{"formula": "W4Al3B4", "sg": "Immm", "xc": "r2SCAN+rVV10, with independent particles", "193 nm k value of the film": 2.70, "film refractive index at 193 nm": 1.97, "thickness for OD 3 at 193 nm [nm]": 39}
{"formula": "HgNbS2", "sg": "Pmc2_1", "xc": "r2SCAN+rVV10, with independent particles", "193 nm k value of the film": 2.22, "film refractive index at 193 nm": 1.85, "thickness for OD 3 at 193 nm [nm]": 48}
{"formula": "Hf2TiIr3Zn3", "sg": "Cmcm", "xc": "r2SCAN, with independent particles", "193 nm k value of the film": 2.26, "film refractive index at 193 nm": 1.65, "thickness for OD 3 at 193 nm [nm]": 48}
{"formula": "ordered Hf0.5Zr0.5O", "sg": "P321", "xc": "r2SCAN, with independent particles", "193 nm k value of the film": 0.85, "film refractive index at 193 nm": 1.50, "thickness for OD 3 at 193 nm [nm]": 127}
{"formula": "ScMo2B6", "sg": "R-3m", "xc": "r2SCAN, with independent particles", "193 nm k value of the film": 1.97, "film refractive index at 193 nm": 2.05, "thickness for OD 3 at 193 nm [nm]": 53}
{"formula": "Sb8O8BrCl3F4", "sg": "P1", "xc": "r2SCAN+rVV10 with the gap of HSE06, with independent particles", "193 nm k value of the film": 1.22, "film refractive index at 193 nm": 2.21}
{"formula": "TiTaB2", "sg": "Pmc2_1", "xc": "r2SCAN, with independent particles", "193 nm k value of the film": 2.13, "film refractive index at 193 nm": 2.15, "thickness for OD 3 at 193 nm [nm]": 49}
{"formula": "Ta7Rh6B8", "sg": "P6/m", "xc": "r2SCAN, with independent particles", "193 nm k value of the film": 2.26, "film refractive index at 193 nm": 1.82, "thickness for OD 3 at 193 nm [nm]": 47}
{"formula": "TiTaN2", "sg": "P6_3/mmc", "xc": "r2SCAN, with independent particles", "193 nm k value of the film": 1.83, "film refractive index at 193 nm": 2.49, "thickness for OD 3 at 193 nm [nm]": 56}
{"formula": "Mn3ScO6", "sg": "Ia-3", "xc": "r2SCAN with the gap of HSE06, with independent particles", "193 nm k value of the film": 1.13, "film refractive index at 193 nm": 2.55}
{"formula": "KBa11Ru3OsH24O3F", "sg": "Pm", "xc": "r2SCAN with the gap of HSE06, with independent particles", "193 nm k value of the film": 1.24, "film refractive index at 193 nm": 2.25}
{"formula": "TaSiAs", "sg": "P4/nmm", "xc": "r2SCAN, with independent particles", "193 nm k value of the film": 3.49, "film refractive index at 193 nm": 2.09, "thickness for OD 3 at 193 nm [nm]": 29}
{"formula": "ZnGaAlS4", "sg": "I-4", "xc": "r2SCAN with the gap of HSE06, with independent particles", "193 nm k value of the film": 1.42, "film refractive index at 193 nm": 3.07}
{"formula": "ordered AlTiTa0.5Nb0.5O6", "sg": "Cm", "xc": "r2SCAN with the gap of HSE06, with independent particles", "193 nm k value of the film": 1.26, "film refractive index at 193 nm": 2.24}
{"formula": "LiAgIn2S4", "sg": "I-4", "xc": "r2SCAN+rVV10 with the gap of HSE06, with independent particles", "193 nm k value of the film": 1.26, "film refractive index at 193 nm": 2.57}
{"formula": "RbBa4Zr4N8F", "sg": "P4/nmm", "xc": "r2SCAN with the gap of HSE06, with independent particles", "193 nm k value of the film": 1.25, "film refractive index at 193 nm": 2.28}
{"formula": "Ba3GaN3HF", "sg": "P-1", "xc": "r2SCAN with the gap of HSE06, with independent particles", "193 nm k value of the film": 1.19, "film refractive index at 193 nm": 2.11}
{"formula": "MAB phase Mo2AlB2", "sg": "Cmmm", "xc": "r2SCAN+rVV10, with independent particles", "193 nm k value of the film": 2.13, "film refractive index at 193 nm": 2.50, "thickness for OD 3 at 193 nm [nm]": 48}
{"formula": "Sr2LaCu3O7", "sg": "Pmmm", "xc": "r2SCAN, with independent particles", "193 nm k value of the film": 0.51, "film refractive index at 193 nm": 1.91, "thickness for OD 3 at 193 nm [nm]": 206}
{"formula": "YCuSi", "sg": "P6_3/mmc", "xc": "r2SCAN, with independent particles", "193 nm k value of the film": 2.05, "film refractive index at 193 nm": 1.47, "thickness for OD 3 at 193 nm [nm]": 53}
{"formula": "ZnSn2Cl6", "sg": "P-1", "xc": "r2SCAN with the gap of HSE06, with independent particles", "193 nm k value of the film": 1.35, "film refractive index at 193 nm": 1.89}
{"formula": "orthorhombic ZnSnN2", "sg": "Pna21", "xc": "r2SCAN with the gap of HSE06, with independent particles", "193 nm k value of the film": 1.02, "film refractive index at 193 nm": 2.39}
{"formula": "NiAs-type IrSn", "xc": "r2SCAN, with independent particles", "193 nm k value of the film": 2.46, "film refractive index at 193 nm": 1.60, "thickness for OD 3 at 193 nm [nm]": 44}
{"formula": "Ta2NbN3", "sg": "P-62m", "xc": "r2SCAN, with independent particles", "193 nm k value of the film": 1.89, "film refractive index at 193 nm": 2.57, "thickness for OD 3 at 193 nm [nm]": 54}
{"formula": "BaOs4Si4", "sg": "I4/m", "xc": "r2SCAN, with independent particles", "193 nm k value of the film": 1.83, "film refractive index at 193 nm": 2.00, "thickness for OD 3 at 193 nm [nm]": 58}
{"formula": "DyHg", "sg": "Pm-3m", "xc": "r2SCAN, with independent particles", "193 nm k value of the film": 2.08, "film refractive index at 193 nm": 1.11, "thickness for OD 3 at 193 nm [nm]": 54}
{"formula": "zinc blende CdTe", "sg": "F-43m", "xc": "r2SCAN+rVV10 with the gap of HSE06, with independent particles", "193 nm k value of the film": 1.98, "film refractive index at 193 nm": 2.01}
{"formula": "WOs2Al3Ge2", "sg": "P4/mmm", "xc": "r2SCAN, with independent particles", "193 nm k value of the film": 2.82, "film refractive index at 193 nm": 2.65, "thickness for OD 3 at 193 nm [nm]": 36}
{"formula": "tetragonal PdO", "sg": "P42/mmc", "xc": "r2SCAN, with independent particles", "193 nm k value of the film": 1.55, "film refractive index at 193 nm": 2.20}
{"formula": "Bi", "sg": "Im-3m", "xc": "r2SCAN, with independent particles", "193 nm k value of the film": 2.12, "film refractive index at 193 nm": 0.62, "thickness for OD 3 at 193 nm [nm]": 55}
{"formula": "Sr16Al8Ta3Nb5O48", "sg": "R-3m", "xc": "r2SCAN with the gap of HSE06, with independent particles", "193 nm k value of the film": 1.26, "film refractive index at 193 nm": 2.29}
{"formula": "Hg2In4O2S5Cl2", "sg": "Pm", "xc": "r2SCAN+rVV10 with the gap of HSE06, with independent particles", "193 nm k value of the film": 1.14, "film refractive index at 193 nm": 2.26}